First-principles data

rev-vdW-DF2 predicts that the reaction CCCHCCHCC* → CCHCCHCC* + C* on Ru(10-15) (remark: the barrier may be too low, as DFT didn't follow the whole path) has a d_TS(C–C) of the breaking bond of 2.18 Å, a magnitude of the imaginary frequency at the transition state in the rigid-slab approximation of 298 1/cm, a q_Bader(ads) at the TS of -1.89 e and a ZPE correction to E_a,fwd of -0.03 eV.